Calculated properties

Ti₂WNbO₈ in C222 | MACE-MPA-0 (machine-learned potential) (remark: doubtful: it relaxed to a cell whose proportions differ from the given one's by over 8%) | lowest optical phonon at the zone centre (negative if imaginary): -38.79 cm⁻¹